| Crystal | Symmetry | Case | Functional | Result | expt. |
|---|---|---|---|---|---|
| HfTiO4 | P21/m | at 6 GPa | DFT-LDA | calculated energy band gap 2.83 eV | HfTiO4 (orthorhombic, Pbcn): optical gap 3.42 eV (film, as deposited, indirect allowed transition, XPS Hf:Ti 0.48:0.52, optical absorption) |
| La₂Ni₂Ga₃Al | No. 38 | biaxial ε∥ = +3%, (010) plane | r2SCAN+rVV10 | cell volume per atom 20.6 Å3/atom | - |
| Be₂Zn₃S₃Se₂ | No. 160 | biaxial ε∥ = -1.5%, (0001) plane | PET-OMAD-S (machine-learned potential) | ΔE vs. the undeformed cell 4.087 meV/atom; average in-plane stress (tensile positive) -2.433 GPa | - |
| ordered Si₀.₅Ge₀.₁₂₅Sn₀.₃₇₅ | No. 3 | +2% axial strain in the [010] direction | r2SCAN meta-GGA | lattice parameter a 5.830 Å; lattice parameter b 6.037 Å; c 5.844 Å; crystal density 4.368 g/cm^3; average nearest-neighbour interatomic distance 2.494 Å; minimum first-shell coordination distance d_min of Ge 2.472 Å | - |